Calculated properties

Formula	System	Functional	Remark	Result
otherwise clean Si (001)-2×1 surface with −3.0% in-plane lattice strain	reaction GeH3* → GeH2* + H* (decomposition of an adsorbed fragment; the group's H moves to a surface Si atom that is two bonds from its site, and its Ge atom bonds to a surface Si atom that is bonded to its site) at the two atoms of one dimer (Si-GeH3 and Si-H), 2.22 nm² supercell	RPBE//r2SCAN+rVV10	r2SCAN+rVV10 missed its lab check on barriers; a bare dimer is flat rather than buckled in some state; a state with two lone dangling bonds may have a lower, spin-polarized form	activation barrier 0.89 eV; reverse barrier 0.52 eV
[In(C₂H₅O₇P₂)(OH)(H₂O)₃]- (solvent: water)	octahedral, singlet, ligand bound by 2 phosphoryl O, protonated at alcohol O and phosphoryl O; ligand, in any protonation state: 1-hydroxyethane-1,1-diphosphonate	ωB97M-V/SMD//B3LYP-D4 with no outer waters	-	intrinsic atomic orbital charge on In 1.56 e; intrinsic atomic orbital charge on the 1-hydroxyethane-1,1-diphosphonate ligand -2.23 e; mean intrinsic atomic orbital charge per water ligand 0.10 e; intrinsic atomic orbital charge on the hydroxide ligand -0.62 e; intrinsic atomic orbital charge on the most positive H 0.437 e
copper–bismuth neutral-atom pair in isolation	lowest electronic state found, relative to the separated-atom limit	scalar-relativistic LDA	not checked against measurements; lacks spin-orbit coupling, which matters here	interaction energy (1.8 Å apart) 1.961 eV; interaction energy (2 Å apart) -1.320 eV; interaction energy (2.2 Å apart) -2.497 eV
H_O substitution in the TaN(001)/amorphous SiO₂/TaN(001) sandwich containing 4.0 extra O per nm²	site coordinated to 1 Si and 1 Ta, 2.6 Å from the electrode's surface plane at interface 1, 8.0×10¹³ cm⁻²	LAK	one site in one model; only its sign was checked against measurements	shift of the electron barrier (positive if the effective work function rises) -0.23 eV
tellurium–cesium neutral-atom pair in isolation	lowest electronic state found, relative to the separated-atom limit	scalar-relativistic ωB97M-V	not checked against measurements	interaction energy (0.35 Å apart) 10181.8 eV; interaction energy (0.4 Å apart) 7125.9 eV; interaction energy (0.45 Å apart) 5113.2 eV; interaction energy (0.5 Å apart) 3767.6 eV; interaction energy (0.6 Å apart) 2093.8 eV; interaction energy (0.7 Å apart) 1259.7 eV
α-cristobalite SiO₂ (101) with silanol number αOH = 4.9 nm⁻² (single silanols)	N atom (in C6H19AlN3; bonded to 2 C and Al; accepting an H bond from O) of reacted Al(NMe2)3 (turned into C6H19AlN3 (with H from the slab, on O)), θ = 0.61 nm⁻²	r2SCAN ΔSCF on r2SCAN+rVV10 geometries	not checked against measurements; other products may be lower	core-level N 1s binding-energy shift (relative to N bonded to 2 C and Al in gaseous Al(NMe2)3) 0.44 eV; initial-state part of the N 1s shift (relative to N bonded to 2 C and Al in gaseous Al(NMe2)3) 1.03 eV; final-state (screening) part of the N 1s shift (relative to N bonded to 2 C and Al in gaseous Al(NMe2)3) -0.59 eV
near-interface Ga dangling bond with three As back-bonds at HfO₂/GaAs(110)	1.0 Å into the GaAs from interface 1, the upper (110) face of GaAs against HfO2, total charge 0, reaction: Ga• + H2 → Ga-H + H	RPBE	one path at one site in one model; the H2 is bound to the site; the released atom ends up bonded, not free; not checked against measurements	energy of the initial state relative to the neutral dangling bond alone and H2 in the gas 0.73 eV; energy of the transition state relative to the neutral dangling bond alone and H2 in the gas 1.43 eV; reaction energy from separated reactants to separated products 1.73 eV
atomic N adsorbed on hydroxylated rutile SnO2(110), with 4.7 terminal OH and 4.7 bridging OH per nm²	coverage 0.78 per nm²	r2SCAN+rVV10	the gap nearly closes, so it's sensitive to the cell and method; a lower structure may have been missed; at best metastable, as a reacted form is lower in r2SCAN+rVV10; a bond of the surface opens	shortest bond from adsorbate N to surface O 1.26 Å; shortest hydrogen bond (O-H···N, from the surface's H to the acceptor) 1.76 Å